Simulation summary

## hydroxylated ($\bar{1}$11) surface of monoclinic ZrO$_{2}$ with 4.5 bridging OH groups per nm², surface Zr atom (bonded to 6 O; 1.3 Å below the adsorbate-free surface's top heavy atom) beside the adsorbed product of the step O-H* + (O)2Zr(NMe2)2* → (O)3Zr(NMe2)* + HNMe2 (earlier: Zr(NMe2)4 binds at O-H and loses NMe2 as HNMe2, then the grafted group loses NMe2 as HNMe2 to another O-H), coverage = 0.75/nm2
r²SCAN on r²SCAN+rVV10 geometries results
remark: the product may have lower forms
Bader charge of Zr (ground state): 2.65 e